Simulation summary

RbTlTe (P213) / r2SCAN+rVV10 / shear modulus μ 4 GPa / elastic modulus (E) 12 GPa
Na2ZnH4 (Fddd) / DFT (PBE) / shear modulus μ 12 GPa / elastic modulus (E) 31 GPa
TbMg7 (R-3m), no spin / DFT (PBE) / shear modulus μ 12 GPa / elastic modulus (E) 33 GPa
ScF3 (Pnma, no. 62) / r2SCAN meta-GGA / shear modulus μ 56 GPa / elastic modulus (E) 140 GPa
RbScF4 (P2_1/m, no. 11) / r2SCAN+rVV10 / shear modulus μ 18.3 GPa / elastic modulus (E) 45.8 GPa
Li2Yb3MgSn3 (P-6m2, no. 187) / r2SCAN meta-GGA / shear modulus μ 35.1 GPa / elastic modulus (E) 83.3 GPa
CaMg2N2 (P-3m1, no. 164) / r2SCAN meta-GGA / shear modulus μ 82.2 GPa / elastic modulus (E) 198 GPa
MoO3 (Cmcm, no. 63), spin-restricted / r2SCAN+rVV10 / shear modulus μ 52.8 GPa / elastic modulus (E) 137 GPa
Li2Pt (P6/mmm, no. 191) / r2SCAN meta-GGA / shear modulus μ 22 GPa / elastic modulus (E) 59 GPa
defect chalcopyrite ZnGa2S4 (I-4) / r2SCAN meta-GGA / shear modulus μ 32 GPa / elastic modulus (E) 79 GPa
BeFe2(TeO3)4 (I-42d) / r2SCAN+U / shear modulus μ 26.5 GPa / elastic modulus (E) 63 GPa
BiCuF6 (R-3, no. 148) / r2SCAN meta-GGA / shear modulus μ 23 GPa / elastic modulus (E) 64 GPa
WNi2Ir (I-4m2, no. 119) / DFT (PBE) / shear modulus μ 115 GPa / elastic modulus (E) 304 GPa
HfNbNi4Si4 (P4/mmm, no. 123) / r2SCAN meta-GGA / shear modulus μ 86.5 GPa / elastic modulus (E) 227 GPa
kesterite Cu2ZnGeS4 (I-4) / r2SCAN meta-GGA / shear modulus μ 38 GPa / elastic modulus (E) 98 GPa
NaPbLuO4 (Pmc2_1, no. 26) / r2SCAN meta-GGA / shear modulus μ 54 GPa / elastic modulus (E) 139 GPa
LiYPb2 (P4/nmm, no. 129) / r2SCAN meta-GGA / shear modulus μ 25 GPa / elastic modulus (E) 65 GPa
PbF3 (P4_2/mcm, no. 132) / r2SCAN meta-GGA / shear modulus μ 8 GPa / elastic modulus (E) 22 GPa
Ni3ZnAl2 (P-3m1, no. 164) / DFT (PBE) / shear modulus μ 54 GPa / elastic modulus (E) 144 GPa
LiScTl (P-6m2, no. 187) / r2SCAN meta-GGA / shear modulus μ 42.3 GPa / elastic modulus (E) 101 GPa
cubic Cs2TlAgCl6 / r2SCAN+rVV10 / shear modulus μ 14 GPa / elastic modulus (E) 37 GPa
Sc2HfCu2P4 (P-3m1, no. 164), spin-restricted / r2SCAN meta-GGA / shear modulus μ 67 GPa / elastic modulus (E) 169 GPa
Y2Cu2In (P4/mbm, no. 127) / r2SCAN meta-GGA / shear modulus μ 33 GPa / elastic modulus (E) 86 GPa
ScReZn (Cmcm) / r2SCAN meta-GGA / shear modulus μ 68 GPa / elastic modulus (E) 179 GPa
ScCo3C (Pm-3m, no. 221) / r2SCAN meta-GGA / shear modulus μ 92 GPa / elastic modulus (E) 234 GPa
Li2Ni5Ga (I4/mmm, no. 139) / DFT (PBE) / shear modulus μ 54 GPa / elastic modulus (E) 141 GPa
HfVF8 (Cccm) / r2SCAN+rVV10 / shear modulus μ 23 GPa / elastic modulus (E) 59 GPa
Ce5AsTe2F8 (R3m, no. 160) / r2SCAN+U / shear modulus μ 38 GPa / elastic modulus (E) 99 GPa
Cu2Be (P4_122, no. 91), spin-restricted / r2SCAN meta-GGA / shear modulus μ 62 GPa / elastic modulus (E) 164 GPa
MgGa (I41/a) / DFT (PBE) / shear modulus μ 17 GPa / elastic modulus (E) 45 GPa
Li2CN2 (Pnnm, no. 58) / r2SCAN+rVV10 / shear modulus μ 29.3 GPa / elastic modulus (E) 74.6 GPa
SrB6O10 (P1, no. 1) / r2SCAN meta-GGA / shear modulus μ 127 GPa / elastic modulus (E) 304 GPa